| Crystal | Symmetry | System | Functional | Remark | Result |
|---|---|---|---|---|---|
| substitutional gold on an ruthenium site in a-Ru46W28N26 | - | averaged over sites | PBEsol on r2SCAN geometries | not checked against measurements; a learned potential made the glass; only 1 site gave a value; sites were chosen for an easy hop of the host's atom | binding energy to a neighboring Ru vacancy (positive = attractive) 0.68 eV; barrier to jump into a neighbouring Ru vacancy 0.40 eV |
| aqueous cleavage of the Si-O bond of Si(SiH3)3-OH (a cluster model of silicon) by acid hydrolysis with H3O⁺ | - | plus 3 explicit H2O, etchant conc. 1 M, proceeding associatively | ωB97M-V/SMD//B3LYP-D4 | this method missed its lab check; probably too high, as the hydronium must stay beside the bond | ΔG_RC relative to isolated reactants (T = 25 °C) 30.4 kJ/mol; Gibbs energy of the addition intermediate at 25 °C measured from the isolated reactants 69.6 kJ/mol; ΔG(separated reactants → product complex) at 25 °C 27.9 kJ/mol |
| [Zr(C2O4)2(OH)(H2O)3]− in water | - | dodecahedral, singlet, ligand bound by 4 carboxyl O; ligand, in any protonation state: oxalate | B3LYP-D4/C-PCM with 12 explicit outer waters | - | mean Zr–O_carboxyl distance 2.209 Å; mean bond length ⟨Zr–OH⟩ 2.088 Å; ⟨r(Zr–OH2)⟩ 2.299 Å; number of solute–outer water hydrogen bonds with the solute as donor 4; number of hydrogen bonds donated to the solute by outer-shell water molecules 7 |
| a 3-atom Nb cluster on Ru(0001), with a quarter layer of O in hcp hollows (2×2) | - | lowest form found, including any reaction with the surface | r2SCAN+rVV10 | it reacts with the surface, and a lower structure may well be missing; the slab's magnetism may be an artefact | r_min(Nb-Nb) within the cluster 3.01 Å; minimum distance to surface O atoms 1.80 Å; Bader charge transfer from the cluster to the support (positive when the cluster loses electrons) 5.48 e; sum of the Hirshfeld spin moments of the cluster atoms 0.0 μ_B; energy to detach the cluster from the support with its shape held frozen (positive if bound) 22.34 eV |
| 3C-SiC | F-43m, cubic | copper-on-silicon substitution, μ_tot(q = +1) = 2 μB, μ_tot(q = 0) = 3 μB | HISS | the spin is unsure; this method missed its lab check | E(+/0) - E_VBM 0.26 eV; E_CBM - E(+/0) 2.49 eV |
| elementary step CH3CH* + * → CH3* + CH* on Al-terminated NiAl(100) | - | - | r2SCAN+rVV10//rev-vdW-DF2 | the same calculation in rev-vdW-DF2 missed its lab check | activation barrier relative to the adsorbed reactant 2.02 eV |
| amorphous oxide with a metal composition of In:Ga:Zn = 3:2:1 | - | In atom (bonded to 6 O; 3.21 Å from the defect) at interstitial H (charge +1; as a hydroxyl; nearest metals Ga at 2.4 Å, Zn at 2.7 Å, In at 2.7 Å, Ga at 2.8 Å and In at 3.2 Å) | r2SCAN | not checked against measurements; a learned potential made the glass; without the cell's charged background, about 0.2 eV higher per unit of positive charge; with the core hole its sign may differ | In 1s binding energy shift in the initial-state approximation, relative to the In mean in the pristine film 0.39 eV; initial-state contribution to the In 1s binding energy shift, referenced to the same atom with no defect present 0.30 eV |
| atomic F adsorbed on Al/Cu-terminated θ-CuAl2(101) | - | - | r2SCAN+rVV10//rev-vdW-DF2 | the same calculation in rev-vdW-DF2 missed its lab check | E_ads (negative if bound) -5.37 eV; formation energy ΔE_f with respect to gaseous HF and H2 -1.70 eV |
| hydroxylated monoclinic ZrO2(-111), with 4.5 bridging OH per nm² | - | surface Zr atom (bonded to 6 O, and to F of the adsorbate; 1.5 Å below the adsorbate-free surface's top heavy atom; one of 2 alike) beside intact adsorbed SiF4, coverage 0.75 per nm² | r2SCAN on r2SCAN+rVV10 geometries | a bond of the surface opens | ground-state Bader charge of Zr 2.67 e; Q_Bader of Zr (final state, incl. core-hole charge) 2.72 e; peak-to-peak variation of the initial-state zirconium 3d5/2 shift among like atoms 0.09 eV |
| the reaction AlH3(N(CH3)3)* → AlH3* + N(CH3)3* on Al/Co-terminated CoAl(110) precovered with 3.3 PF3 per nm² | - | 0.91 nm² cell | harmonic transition-state theory on r2SCAN+rVV10//rev-vdW-DF2 | the same calculation in rev-vdW-DF2 missed its lab check on clean surfaces' barriers; no saddle, and the path may rise further; the slab's lower magnetic state isn't used; may be too fast, as any rise to the separated fragments isn't counted | log10(k_f/s⁻¹) at 200 °C 2.7; log10(k_f/s⁻¹) at 300 °C 4.8; log10(k_f/s⁻¹) at 400 °C 6.3; log10 γ (reaction probability per gas-phase collision with the surface, no blocking by the layer, 300 °C) 0.0 |
| decomposition of C2H6* into C2H5* and H* over the Mo/Si-terminated (110) facet of MoSi2 in its tetragonal phase | - | - | RPBE//rev-vdW-DF2 | not checked against measurements | reaction energy E_rxn, non-interacting separate adsorbates 0.70 eV |
| bixbyite In2O3 | Ia-3, cubic | beryllium-on-indium substitution, C1-symmetric defect with net charge -1 | r2SCAN | - | average distance between the defect Be atom and 3 neighboring O atoms 1.626 Å; net integrated spin magnetization 0 μ_B |
| α-cristobalite SiO2(101) slab terminated by 2.4 Me3SiO and 2.4 OH groups per nm² of surface | - | Cl atom (bonded to Mo; one of 3 alike) of intact adsorbed MoCl5, θ = 0.61 nm⁻² | r2SCAN ΔSCF on r2SCAN+rVV10 geometries | not checked against measurements; one of several forms of this termination | initial-state contribution to the Cl 2p3/2 core-level shift relative to Cl bonded to H in gas-phase HCl -0.04 eV |
| the aqueous cleavage of the Si-O bond of Si(OH)2F-OH by acid hydrolysis with H3O⁺ | - | 3 further explicit waters, etchant at 1 mol/L, associative path | ωB97M-V/SMD//B3LYP-D4 | this method missed its lab check; the change with temperature is unreliable; probably too high, as the hydronium must stay beside the bond | activation free energy at 80 °C (largest rise from the reactants or any earlier minimum) 73.7 kJ/mol; log10 of the per-bond transition state theory rate in s⁻¹ at 80 °C in 1 M etchant 2.0; activation free energy at 160 °C (largest rise from the reactants or any earlier minimum) 90.2 kJ/mol; log10 of the per-bond transition state theory rate in s⁻¹ at 160 °C in 1 M etchant 2.1 |
| TaN | P-6m2, hexagonal | unsupported 0.72-nm-thick nanosheet with (0001) faces, made, conduction along [11-20] at 300 K, ordered array of 6.7 fluorine adatoms per nm² on the upper face of 5 atomic layers ending in tantalum on both sides | PBEsol + non-self-consistent spin-orbit coupling on rescaled r2SCAN geometries | not checked against measurements; functionals differ widely on its moments | ballistic Landauer conductance per width 4.33 G₀/nm; area-normalized ballistic conductance 0.468 ×10¹⁵ S/m²; area-normalized ballistic conductance relative to bulk 24.6; conductivity relative to bulk at the same constant relaxation time 23.4; ballistic conductance normalized to the clean-film value in the same crystallographic direction 0.531 |
| [Ru(C3H4N2)2(H2O)4]²⁺ complex in water | - | octahedral, singlet, ligand bound by 2 ring N, protonated at ring N ×2; ligand, in any protonation state: pyrazole | B3LYP-D4/C-PCM with no outer waters | - | d(O–H) of the most positively charged hydrogen 0.972 Å; ZPVE 652.8 kJ/mol; coordination number of Ru 6 |
| In-Ga-O in the amorphous phase (In:Ga at. ratio 2:1) | - | O atom (bonded to 1 In and 2 Ga; 2.93 Å from the defect) at interstitial H (charge +1; as a hydroxyl; nearest metals Ga at 2.4 Å, Ga at 2.4 Å, Ga at 2.4 Å, In at 2.8 Å and In at 2.9 Å) | LAK on r2SCAN geometries | such values missed their lab check; a learned potential made the glass | C_Q(¹⁷O) 4.24 MHz |
| acid hydrolysis of the Mo–N bond by aqueous H3O⁺ in the MoO2(OH)-NHMoO2OH cluster model of an oxidized molybdenum nitride surface | - | 1 M etchant, +3 explicit H2O, hydrolytic cleavage | PBE0-D3(BJ)/SMD//B3LYP-D4 | this method missed its lab check; the metal has fewer neighbors than in many solids, so may react far more easily than its film; the metal may hold too few waters; ωB97M-V's barriers on metals are below measured ones; forms with a further bridge, which can be much lower, were left out | activation free energy at 25 °C (largest rise from the reactants or any earlier minimum) 38.4 kJ/mol; log10 of the per-bond transition state theory rate in s⁻¹ at 25 °C in 1 M etchant 6.1 |
| amorphous oxide with a metal composition of In:Ga:Zn = 2:1:3 | - | Zn atom (bonded to 4 O; to 3 O without the defect; 3.27 Å from the defect) at interstitial H (charge -1; as a hydroxyl; nearest metals Zn at 2.2 Å, In at 2.4 Å, In at 2.6 Å, Zn at 2.7 Å and Zn at 2.8 Å) | r2SCAN | such values missed their lab check; a learned potential made the glass; it may ionize in a larger cell; metals trap two of the electrons, and in HSE06 such forms are almost never as stable as charge +1 | electric quadrupole interaction constant C_Q(⁶⁷Zn) 29.9 MHz; electric-field-gradient (EFG) asymmetry η 0.42 |
| H-transfer step from adsorbed CH2C(O)CHC(CH)O to the Rh(100) surface, CH2C(O)CHC(CH)O* → CH2C(O)CHC(C)O* + H* | - | - | RPBE//rev-vdW-DF2 | not checked against measurements | reaction energy E_rxn, non-interacting separate adsorbates -0.20 eV |
| the reaction SiH2C(CH3)(NCH3)2* → SiHC(CH3)(NCH3)2* + H* on Ni/Si-terminated NiSi(010) (axes b < a < c) | - | - | r2SCAN+rVV10//rev-vdW-DF2 | not checked against measurements | reaction energy E_rxn, non-interacting separate adsorbates -0.10 eV |
| periclase (MgO) | - | fluorine-on-oxygen substitution paired with a gallium-on-magnesium substitution, q = +1, S = 1/2, near-C4v symmetry | PBEsol on HSE06 geometries | this charge is never the stable one | net spin magnetization summed over all F sites 0.08 electrons; net spin magnetization summed over all Ga sites 0.36 electrons; net spin magnetization summed over all Mg sites 0.12 electrons; net spin magnetization summed over all O sites 0.44 electrons |
| the aqueous cleavage of the Si-C bond of Si(OH)2F-CH3 (a cluster model of a low-k organosilicate) by F⁻ with NH4⁺ | - | 3 further explicit waters, etchant at 1 mol/L, its parts already together, associative path | LC-ωPBE-D3(BJ)/SMD//B3LYP-D4 | this method missed its lab check | activation free energy at 25 °C (largest rise from the reactants or any earlier minimum) 180.6 kJ/mol; log₁₀(k_TST/s⁻¹) per bond (25 °C, [preassociated etchant] = 1 M) -18.8 |
| decomposition of surface-bound IrH(CO)4 to surface-bound Ir(CO)4 and H on Ir(111) with 7.8 coadsorbed O atoms per nm² | - | 1.03 nm² surface supercell | rev-vdW-DF2 | this method missed its lab check on clean surfaces' barriers; the layer rearranges into a higher form than its reference, and a lower one may exist; an adsorbed state may be short-lived | activation barrier relative to the adsorbed reactant 0.02 eV |